Formula; Symmetry; Case; Method; Remark; Calculated bandgap [eV]; experimental value
CdF2; Pnma; on the lattice of CaF2; HSE06 hybrid DFT; -; 4.71; unstrained CdF2 (Fm-3m): band gap 8.0 eV (approximate)
GaAl4As4Sb; Imm2; +1.5% biaxial strain in the (001) plane; HSE06 hybrid DFT; -; 1.61; -
monoclinic La2PdPtAl2N2; P21/m; fixed La2PdPtGa2N2 cell; r2SCAN meta-GGA; -; 0.00; -
cubic Rb2NaFeBr6; Fm-3m; -; r2SCAN meta-GGA; not the ground state; 1.28; -